Simulation summary

CaLa2Li3 (P4/mmm) by DFT-PBEsol => cell volume per atom 28.5 A^3/atom